compound & case & method & remark & result \\
\hline
O⁻ formation from gaseous WOBr by electron-induced ion-pair dissociation, leaving WBr⁺ & - & ωB97M-V//ωB97X-D3(BJ) & not checked against measurements & thermochemical threshold energy at 0 K 13.77 eV \\
a-InGaZnO (In:Ga:Zn = 2:1:3) & O atom (bonded to 2 In and 1 Zn; 3.09 Å from the defect) at interstitial H (charge -1; as H on metal; nearest metals Zn at 1.6 Å, Zn at 1.9 Å, Zn at 2.1 Å, Zn at 2.3 Å and Zn at 3.0 Å) & r²SCAN & such values missed their lab check; a learned potential made the glass; usually not the lowest form at this charge & quadrupole coupling C_Q of ¹⁷O 4.15 MHz; field-gradient asymmetry η 0.80 \\
unpassivated Mo(110) surface & reaction SiH2Cl* → SiH2* + Cl* (further dissociation; following SiH2Cl2 → SiH2Cl* + Cl*; the grafted Si is bonded to three Mo of the surface), 1.12 nm² supercell & transition-state theory on r2SCAN+rVV10 & not checked against measurements & log10 of the rate constant of crossing the barrier in s⁻¹ (100 °C) 9.4; log10 of the rate constant of crossing the barrier in s⁻¹ (200 °C) 10.1; log10 of the rate constant of crossing the barrier in s⁻¹ (300 °C) 10.5; log10 of the rate constant of crossing the barrier in s⁻¹ (400 °C) 10.9 \\
Ta/Rh(100) (fcc) with one Ta adatom per cell & A = 116 Å² per surface cell & PBEsol + Boltzmann transport & the same calculation in r2SCAN missed its lab check & diffuseness 1 - p of electron scattering (share of drift momentum lost, 0 if specular) 0.528; added resistivity times thickness per surface of a thick film 3.54 μΩ cm nm; diffuse-scattering cross-section per defect 17.1 Å²; rise in resistivity times thickness over the clean surface's, scaled to one defect per nm² 1.15 μΩ cm nm \\